Calculated properties

Calculations on substitutional Cl on the O site (Cl_O) in cubic Y₂O₃ (Ia3̄) (charge 0, spin 1/2, about C1 symmetry, nucleus: Y with 6 O at 2.27 to 2.34 Å, 3.62 Å from the atom with the most spin) with DD-PBE0 on HSE06 geometries (remark: hardly checked against measurements for such a metal; the orbital term is left out, and may be large; the isotropic part lacks core polarization) yield a ⁸⁹Y isotropic hyperfine coupling constant of -23.0 MHz and a ⁸⁹Y dipolar hyperfine coupling constant T (A∥ = A_iso + 2T) of -1.41 MHz.

With DD-PBE0 on HSE06 geometries, we obtain for the Y-Y pair (Y_Hf–Y_Zr) in HfZrO₄ (Pc) (polar orthorhombic phase, Hf and Zr in alternate (001) planes, charge -1, spin 1/2, about C1 symmetry, nucleus: Y with 7 O at 2.20 to 2.34 Å, part of the defect, 3.9 Å from the atom with the most spin) (remark: this charge is never the stable one; the isotropic part lacks core polarization) a ⁸⁹Y isotropic hyperfine coupling constant of 0.56 MHz and a ⁸⁹Y dipolar hyperfine coupling constant T (A∥ = A_iso + 2T) of -0.04 MHz.